Computed values

According to r2SCAN meta-GGA, Mn5Si3-type Zr5Si3 in P63/mcm has a crystal cohesive energy of 6.17 eV/atom.